| Compound | Space group | Theory | Result |
|---|---|---|---|
| Ac₅KS₈ | I4̄, #82 | r²SCAN+rVV10 | avg. Bader charge (K) 0.79 e; avg. Bader charge (Ac) 2.05 e; avg. Bader charge (S) -1.38 e |
| AuCu₃F₈ | P1̄, #2 | r²SCAN+U | avg. Bader charge (Cu) 1.43 e; avg. Bader charge (Au) 1.24 e; avg. Bader charge (F) -0.69 e |
| HfTiMnFe | F-43m | r²SCAN | avg. Bader charge (Hf) 1.06 e; avg. Bader charge (Ti) 1.11 e; avg. Bader charge (Mn) -0.93 e; avg. Bader charge (Fe) -1.24 e |
| NiFeHf₂ | P4/mmm, #123 | r²SCAN | avg. Bader charge (Hf) 1.32 e; avg. Bader charge (Fe) -1.27 e; avg. Bader charge (Ni) -1.37 e |
| Al₉Au₂Ba₃ | Immm, #71 | r²SCAN | avg. Bader charge (Ba) 1.12 e; avg. Bader charge (Au) -3.06 e; avg. Bader charge (Al) 0.31 e |
| ZnCuCoMn | F4̄3m, #216 | r²SCAN | avg. Bader charge (Mn) 0.54 e; avg. Bader charge (Co) -0.23 e; avg. Bader charge (Cu) -0.39 e; avg. Bader charge (Zn) 0.08 e |
| Cu₇Ni₅ | C2/m, #12 | r²SCAN | avg. Bader charge (Ni) -0.03 e; avg. Bader charge (Cu) 0.02 e |
| CoAgCa₂N₂ | Pmmm, #47 | r²SCAN | avg. Bader charge (Ag) 0.12 e; avg. Bader charge (Ca) 1.44 e; avg. Bader charge (Co) 0.18 e; avg. Bader charge (N) -1.59 e |
| ZrK₃S₃ | C2/m, #12 | r²SCAN+rVV10 | avg. Bader charge (K) 0.81 e; avg. Bader charge (Zr) 1.72 e; avg. Bader charge (S) -1.38 e |
| Tl₂KAsI₆ | R3, #146 | r²SCAN+rVV10 | avg. Bader charge (K) 0.81 e; avg. Bader charge (Tl) 0.63 e; avg. Bader charge (As) 0.70 e; avg. Bader charge (I) -0.46 e |
| Ni₂Sc₅Te₂ | Pnma, #62 | r²SCAN | avg. Bader charge (Sc) 1.38 e; avg. Bader charge (Ni) -1.88 e; avg. Bader charge (Te) -1.56 e |
| MnCu₃Se₂S₂ | Cmm2, #35 | r²SCAN | avg. Bader charge (Cu) 0.52 e; avg. Bader charge (Mn) 1.03 e; avg. Bader charge (Se) -0.56 e; avg. Bader charge (S) -0.73 e |
| MnNiTe | F4̄3m, #216 | r²SCAN | avg. Bader charge (Ni) -0.35 e; avg. Bader charge (Mn) 0.87 e; avg. Bader charge (Te) -0.52 e |
| Nb₂TiSe₆ | C2/m, #12 | r²SCAN+rVV10 | avg. Bader charge (Ti) 1.67 e; avg. Bader charge (Nb) 1.61 e; avg. Bader charge (Se) -0.82 e |
| Cr₂Mo₃V₇ | I4/mmm, #139 | r²SCAN | avg. Bader charge (V) 0.47 e; avg. Bader charge (Mo) -0.91 e; avg. Bader charge (Cr) -0.29 e |
| Sc4CoNi2Cu | R-3m | r²SCAN | avg. Bader charge (Sc) 1.47 e; avg. Bader charge (Co) -1.44 e; avg. Bader charge (Ni) -1.57 e; avg. Bader charge (Cu) -1.31 e |
| Au₃PdBa₂ | Pmm2, #25 | r²SCAN | avg. Bader charge (Ba) 1.37 e; avg. Bader charge (Pd) -0.61 e; avg. Bader charge (Au) -0.71 e |
| Ag9Au2Sn | P4/mmm | r²SCAN | avg. Bader charge (Ag) 0.05 e; avg. Bader charge (Au) -0.37 e; avg. Bader charge (Sn) 0.31 e |
| FeTi₆Ge₂ | P6̄2m, #189 | r²SCAN | avg. Bader charge (Ti) 1.01 e; avg. Bader charge (Fe) -2.33 e; avg. Bader charge (Ge) -1.85 e |
| ScZr2Pd9 | P4/mmm | r²SCAN | avg. Bader charge (Sc) 1.66 e; avg. Bader charge (Zr) 1.81 e; avg. Bader charge (Pd) -0.59 e |
| Cu₃Ra₂O₄Cl₂ | I4/mmm, #139 | r²SCAN+U | avg. Bader charge (Ra) 1.64 e; avg. Bader charge (Cu) 1.10 e; avg. Bader charge (O) -1.23 e; avg. Bader charge (Cl) -0.84 e |
| La3Ag3Ga | C2/m | r²SCAN | avg. Bader charge (La) 1.32 e; avg. Bader charge (Ag) -1.10 e; avg. Bader charge (Ga) -0.67 e |
| GaRh₂LaSb | P4/nmm, #129 | r²SCAN | avg. Bader charge (La) 1.58 e; avg. Bader charge (Rh) -0.87 e; avg. Bader charge (Ga) 0.19 e; avg. Bader charge (Sb) -0.03 e |
| Cu₂CaF₆ | I4/mmm, #139 | r²SCAN+U | avg. Bader charge (Ca) 1.75 e; avg. Bader charge (Cu) 1.42 e; avg. Bader charge (F) -0.76 e |
| Ba₃GeAs₄ | Pnma, #62 | r²SCAN+rVV10 | avg. Bader charge (Ba) 1.31 e; avg. Bader charge (Ge) 0.35 e; avg. Bader charge (As) -1.07 e |
| SrMn₂P₄O₁₄ | P1̄, #2 | r²SCAN+U | avg. Bader charge (Sr) 1.72 e; avg. Bader charge (Mn) 1.98 e; avg. Bader charge (P) 3.89 e; avg. Bader charge (O) -1.52 e |
| C₁₀H₈CaO₁₁Zn | P2/c, #13 | r²SCAN+rVV10 | avg. Bader charge (Ca) 1.70 e; avg. Bader charge (Zn) 1.37 e; avg. Bader charge (H) 0.49 e; avg. Bader charge (C) 0.69 e; avg. Bader charge (O) -1.26 e |
| PdAuZn6 | P4/mmm | r²SCAN | avg. Bader charge (Pd) -0.64 e; avg. Bader charge (Au) -0.89 e; avg. Bader charge (Zn) 0.25 e |
| Ga₃PtCa₄ | Pmm2, #25 | r²SCAN | avg. Bader charge (Ca) 1.35 e; avg. Bader charge (Pt) -1.90 e; avg. Bader charge (Ga) -1.16 e |
| TiGeO₃ | R3̄, #148 | r²SCAN+U+rVV10 | avg. Bader charge (Ti) 2.36 e; avg. Bader charge (Ge) 1.39 e; avg. Bader charge (O) -1.25 e |
| CaMgAu2 | R-3m | r²SCAN | avg. Bader charge (Ca) 1.43 e; avg. Bader charge (Mg) 1.53 e; avg. Bader charge (Au) -1.48 e |
| La6RuIrPt2 | R3 | r²SCAN | avg. Bader charge (La) 1.25 e; avg. Bader charge (Ru) -1.83 e; avg. Bader charge (Ir) -1.97 e; avg. Bader charge (Pt) -1.85 e |